Calculated properties

Formula	Symmetry	System	Method	Shortest C-V interatomic distance [Å]	C offset from the closest perfect-lattice N position (a vacancy) [Å]
V2N	P-31m	C trapped at a vacancy of N, the lowest of the inequivalent N sites, C next to 6 V	r²SCAN	2.00	0.00